Computed values

r²SCAN+rVV10 run on ordered Rb1.5Li0.5PaS3 (C2/m, no. 12) finished: formation energy from the elements = -1.8 eV atom⁻¹
r²SCAN run on Al4Pt3CoY2 (P-4m2, no. 115) finished: formation energy from the elements = -1.0 eV atom⁻¹
r²SCAN run on InAu6V (P4/mmm, no. 123) finished: formation energy from the elements = -0.1 eV atom⁻¹
r²SCAN run on CaPd2Si3 (C2/m) finished: formation energy from the elements = -0.6 eV atom⁻¹